At the DFT-r2SCAN level, YCuSe₂ in P3m1, no. 156 shows a frequency of the strongest IR mode of 163 1/cm, an intensity of the strongest infrared line of 498 km/mol, a total intensity of the IR-active modes of 941 km/mol and an ωLO,max of 246 1/cm.
According to DFT-r2SCAN, CrSi in P213 has a max. phonon frequency of 459 1/cm, an average phonon frequency of 278 1/cm, a Debye characteristic temperature from the first moment of the phonon spectrum of 532 K, a maximum phonon gap of 51 1/cm, a ZPE of 51.6 meV/atom and a mass-specific isochoric heat capacity at 298 K of 0.532 J g⁻¹ K⁻¹.
According to DFT-r2SCAN, lead zirconate titanate 50/50 in Cm, no. 8 has a percent expansion of the a axis for 1% volume expansion of 0.57, an axial strain εb (%) at a volume strain of 1% of 0.30 and a per cent change in c-axis length for a unit-cell volume change of 1 per cent of 0.12.
According to HSE06 + spin-orbit coupling, n-type conduction in NASICON-type AgSn₂(PO₄)₃ has a thermoelectric power (TEP) at 300 K with doping of 1e+18 per cubic centimetre of -380 μV K⁻¹, a thermoelectric power (TEP) at 300 K with doping of 1e+19 per cubic centimetre of -192 μV K⁻¹ and a thermoelectric power (TEP) at 300 K with doping of 1e+20 per cubic centimetre of -57 μV K⁻¹.
According to DFT-r2SCAN, Ho2HgO4 in C2/m has a nearest-neighbour bond length d(Hg–O) of 1.99 Å and a nearest-neighbour bond length d(Ho–O) of 2.20 Å.
According to DFT-r2SCAN, Ag₂MgGeS₄ in I4̄, no. 82 has a mass-specific isochoric heat capacity at 298 K of 0.409 J g⁻¹ K⁻¹.
At the DFT-r2SCAN level, CrVS₃ in P2₁/m, no. 11 (600 K) shows a median group speed of heat-carrying modes in the direction of best heat conduction of 2.5 km/s and a median relaxation time of heat-carrying phonons along the highest-κ direction of 5.9 ps.
At the HSE06 + spin-orbit coupling level, holes in Na₂ZnGe₂S₆ in Cc, no. 9 shows a thermoelectric power (TEP) at 900 K with doping of 1e+18 per cubic centimetre of 733 μV K⁻¹, a thermoelectric power (TEP) at 900 K with doping of 1e+19 per cubic centimetre of 535 μV K⁻¹, a thermoelectric power (TEP) at 900 K with doping of 1e+20 per cubic centimetre of 338 μV K⁻¹ and a thermoelectric power (TEP) at 900 K with doping of 1e+21 per cubic centimetre of 156 μV K⁻¹.
According to DFT-r2SCAN, L21 Co₂MnAl (600 K) has a median mean free path of heat-carrying phonons of 23 nm, a median heat-carrier speed of 3.6 km/s and a τ_median of heat-conducting phonons of 5.9 ps.
According to r2SCAN and r2SCAN+rVV10, ScInTe₃ in Cmc2₁, no. 36 (remark: signs depend on the cell's orientation) has an ionic Pockels coefficient r33 of 1.36 pm/V, an ionic Pockels coefficient r51 of -1.29 pm/V, an ionic Pockels coefficient r23 of -1.40 pm/V, an ionic Pockels coefficient r13 of 0.27 pm/V and an ionic Pockels coefficient r42 of -0.60 pm/V.
According to DFT-r2SCAN, NiCr5S8 in P2/m (at 600 K) (remark: metallic, and in good metals electrons carry most of the heat; the lattice part leaves out scattering by electrons, so may be too high) has a κph ∥ a of 2.6 W/mK, a κL along b of 3.2 W/mK and a κL,c of 1.9 W/mK.
According to DFT-r2SCAN, La₄MnOS₆ in P6₃mc, no. 186 has a percent expansion of the a axis for 1% volume expansion of 0.32 and a per cent change in c-axis length for a unit-cell volume change of 1 per cent of 0.36.